Calculated properties

At the r²SCAN level, tetragonal Sr3Y2P4 (No. 139) shows a maximum on-site magnetic moment of 0.16 Bohr magnetons, a volume magnetization μ_0M of 0.02 T, a spin polarization ratio at the Fermi energy (absolute value) of 45 % and a min(E_non-FM) − E_FM of 5 meV per magnetic atom.
According to r²SCAN, ScGa4N5 (R3m) has a total magnetic moment per atom of 0.00 Bohr magnetons per atom.
According to r²SCAN, hexagonal WOs3 (No. 194) has a volume of 14.4 Å3/atom.
At the r²SCAN level, a (0 1 1) slab of orthorhombic Fe6Ga2B (No. 58) shows an E_surf of 1.68 J m⁻².